Computed values

1. NbO8Ru2Ti in Cmmm, no. 65: optB88-vdW (remark: doubtful: it includes the strain energy of another functional's geometry) ΔE_f -2.35 eV per atom
2. Al3O6Y in C2/m, no. 12: DFT-r2SCAN (remark: doubtful: it includes the strain energy of another functional's geometry) ΔE_f -3.30 eV per atom
3. EuNb4O12Sr in Amm2, no. 38: PBE+U ΔE_f -3.17 eV per atom
4. AlGaInSb3 in Imm2, no. 44: DFT-PBE ΔE_f -0.14 eV per atom
5. C3Hf8N3 in Cm, no. 8, Cm atomic arrangement with 67% mixed pairs: BLYP (remark: doubtful: it includes the strain energy of another functional's geometry) ΔE_f -1.15 eV per atom
6. C2TaTi in P4/mmm, no. 123: TPSS ΔE_f -0.91 eV per atom
7. tetragonal pentamolybdenum trisilicide: PET-OMat-S (machine-learned potential) ΔE_f -0.28 eV per atom; vs lab value: formation enthalpy -285 kJ/mol, or -0.369 eV/atom (298 K)
8. PbSnAs2 in P-6m2: rSCAN (remark: doubtful: it includes the strain energy of another functional's geometry) ΔE_f 0.05 eV per atom